Simulation summary

Calculations on trigonal ZrTa3Al2C2 (P3m1, No. 156) with PBEsol yield a frequency of the lowest Γ-point optical mode (negative values denote imaginary frequencies) of 65.08 1/cm, a basal-plane resistivity due to electron-phonon scattering at 300 K of 16.30 μΩ·cm, a c-axis ρ_e-ph at 300 K of 62.28 μΩ·cm, an e-ph coupling constant of 0.299 and an electron mean free path at 300 K of 8.228 nm.